Calculated properties

hydroxylated α-cristobalite SiO$_{2}$(101) (single silanols, 4.9 OH/nm²), band of the bend of OH bonded to Hf and Si (one mode per cell) at the reacting site after the step B-O-H* + HfCl4 → B-O-HfCl3* + HCl (earlier: BCl3 binds at O-H and loses Cl as HCl, then H2O replaces the grafted group's Cl with OH, releasing HCl (twice)), simulation cell of 1.6 nm² by rev-vdW-DF2 (remark: not checked against measurements; the product may have lower forms) → infrared intensity (per cell, field normal to the surface) 230 km/mol
a-Si$_{3}$N$_{4}$ with 4.3 NH$_{2}$ sites/nm² and 4.3 NH sites/nm², band of the antisymmetric Si-C stretch of CH3 bonded to Si (mixed with the antisymmetric Si-N stretch of N bonded to three Si; the higher in wavenumber of 2 such; one mode per cell) at the reacting site after the step N-H* + SiMe3(NMe2) → N-SiMe3* + HNMe2, simulation cell of 1.2 nm² by PBEsol (remark: not checked against measurements; one small patch, and a learned potential made the glass; the product may have lower forms; less sure, as it couples to atoms that were held; rough, from few k-points) → infrared intensity (per cell, summed over both in-plane directions) 130 km/mol